r2SCAN meta-GGA predicts that Zr3Au2C2 (R-3m) has a formation energy of -0.82 eV per atom.
r2SCAN meta-GGA predicts that Mg10AlSi8AsP20 (#82) has a shear modulus of elasticity of 36 GPa and an E-modulus of 94 GPa.
r2SCAN meta-GGA gives Gd(OH)Se (#11) a maximum local moment m_max of 6.89 Bohr magnetons, a magnetization of 0.00 T and a magnetic energy difference ΔE = E_other − EFM (lowest-energy other order) of -3 meV per magnetic atom.
band alignment (HSE06, as a correction to r²SCAN+rVV10) predicts that gallium trichloride(001) (#64) (remark: about 0.4 eV less on a face of like energy) has a barrier height min(Φe, Φh) from GaAs at the HSE06 level of 0.42 eV and a HSE06 conduction band offset relative to GaAs for the most stable surface of 0.42 eV.
r2SCAN meta-GGA gives Mg2Fe3Ni9P7 (#11) a shear modulus of elasticity of 64 GPa and an E-modulus of 169 GPa.
In the lab, La2Hf2O7 (pyrochlore, Fd-3m) shows a static permittivity of 22 (298 K, approximate, 25 nm epitaxial film on Si(001), high frequency, C-V accumulation capacitance). r2SCAN meta-GGA predicts that pyrochlore lanthanum hafnate has a total (electronic + ionic) dielectric constant of 26.7.
HSE06+D3 predicts that HfCuSb2 (I-42d) has a total magnetic moment per atom of 0.00 μ_B/atom.
r2SCAN meta-GGA predicts that BaZn3Al2 (#63) has a formation energy of -0.23 eV per atom.
r²SCAN+rVV10 predicts that NiGe2O6 (#136) has a shear modulus of elasticity of 130 GPa and an E-modulus of 333 GPa.
r2SCAN meta-GGA predicts that Hf6CN2 (#162) has a surface energy γ of the lowest-energy face in its most stable termination at the nitrogen-rich limit of 2.18 J/m^2 and a WF of the most easily formed facet in its most stable termination at the nitrogen-rich chemical potential limit of 4.68 eV.
r2SCAN meta-GGA gives MnPdTe (#216) a total magnetic moment per atom of 0.00 μ_B/atom.
derived from HSE06, and from the study of self-trapping (r²SCAN, with the carrier's self-interaction removed), with any spin-orbit correction gives K12Zn5GeS12 (#1) a computed band gap (including any spin-orbit correction) minus the self-trapped hole level depth of 0.71 eV.
HSE06 hybrid DFT predicts that Al7O10 (#12) has a computed band gap of 3.14 eV.
the study of adsorption in HSE06 (starting from r²SCAN's structures) predicts that chalcopyrite zinc germanium phosphide(110) (slab: large) has a hybrid-DFT (HSE06) adsorption energy for *H of -0.28 eV.
r2SCAN meta-GGA predicts that BaPtSb(11-24) (#194) has a workfunction of 3.48 eV.
HSE06, as a correction to r²SCAN+rVV10 predicts that Li6MgTe4(201) (#137) (against: InP) has an ionization energy (HSE06) of 5.12 eV and an EA (HSE06) of 1.78 eV.